sX-LDA run on WMo₂Se₃Te₃, neutral selenium antisite on the tellurium site (next to 2 Mo and 1 W) in a sheet, 27-atom supercell (remark: doubtful) finished: electron affinity χ = 3.70 eV
r²SCAN+rVV10 run on Bi3InSb2Te9, sheet finished: computed largest E_g near the Fermi energy = 0.826 eV, computed occupied-unoccupied gap = 0.826 eV
HSE06 run on CaLa₉Y₂ (P4/mmm), neutral lanthanum vacancy (site 1 of 4), 24-atom supercell finished: density of states within about 0.4 eV of the Fermi energy = 1.274 states/eV per atom
r2SCAN run on InSn₂ (I4/mmm) finished: cell parameter a = 3.292 angstrom, c-axis length = 14.94 angstrom, density ρ = 7.224 g/cm³, mean nearest-neighbor separation = 3.292 angstrom, minimum atomic pair distance r_min = 3.292 angstrom
r2SCAN run on ordered In₀.₇₅Ga₀.₂₅Bi (P4̄3m), substitutional zinc impurity at the gallium site, 1 out of 4 finished: cell parameter a = 6.447 angstrom, mean distance between the dopant and its 10 nearest neighbours = 3.180 angstrom, relative change in volume per atom = -0.516 %
GAM run on Nb₂Cr₃Co (R3̄m), substitutional iron impurity at the cobalt site, 1 out of 4 finished: spin polarization near the Fermi level = 0.33 %, highest spin magnetic moment among all atomic sites = 2.448 μ_B
PBEsol run on Hf₃VO₈ (C2/m) finished: density of states within about 0.4 eV of the Fermi energy = 0.299 states/eV per atom, spin polarization near the Fermi level = 98.43 %, highest spin magnetic moment among all atomic sites = 0.864 μ_B
rVV10 run on W₄SnS₁₀ (Cm), two-dimensional (2D) nanosheet, 1L finished: ΔE_f = -0.60 eV atom⁻¹
PBEsol+DMFT run on Ca₂PtNiN (P4/mmm) finished: long-time d-shell moment in the paramagnet (maximum over sites) = 0.170 μ_B, instantaneous d-shell moment (maximum over sites) = 0.958 μ_B
rVV10 run on ordered PtS₀.₂Se₀.₈Te (P3m1), neutral tellurium vacancy (site 4 of 5), 45-atom supercell, referenced to the pure elements finished: E_f = 1.24 eV
HSE06 run on Ba₄Mg₂RhCu (P6̄m2), neutral copper vacancy, 32-atom supercell, referenced to the pure elements (remark: doubtful: it includes the strain energy of another functional's geometry) finished: E_f = 0.43 eV
r²SCAN+SOC run on ordered Mg₀.₈Zn₀.₂Rh(110) (P4/mmm), 8.7-Å-thick slab finished: workfunction = 4.38 eV
rSCAN run on CsLaCdTe₃ (Cmcm) finished: computed largest E_g near the Fermi energy = 2.109 eV, computed occupied-unoccupied gap = 2.109 eV
HSE06 run on orthorhombic tin selenide (Pnma) finished: computed VBM–CBM gap = 1.14 eV; vs observed: band gap = 0.9 eV (orthorhombic)
PBEsol run on Sr₃Pd₂As₃(001) (Cmcm), 7.9-Å-thick slab finished: surface formation energy = 0.82 J/m^2
vdW-DF-cx run on ordered YSc₁.₅Ga₀.₅N₃(100) (C2/m), 6.9-Å-thick slab (remark: doubtful: it includes the strain energy of another functional's geometry) finished: surface formation energy = 1.21 J/m^2